First-principles data

Calculations on MoWO₆ [Amm2] with r²SCAN yield a shear modulus of 59.6 GPa, a Young's modulus of 155 GPa, a Poisson coefficient of 0.30, a density of 5.53 g cm⁻³, a modulus of hydrostatic compression of 122 GPa and a Ranganathan–Ostoja-Starzewski anisotropy index of 0.78. Calculations on AlGa₂Ni₂ [P-3m1] with r²SCAN yield a shear modulus of 83.0 GPa, a Young's modulus of 209 GPa, a Poisson coefficient of 0.26, a density of 6.98 g cm⁻³, a modulus of hydrostatic compression of 144 GPa and a Ranganathan–Ostoja-Starzewski anisotropy index of 0.19.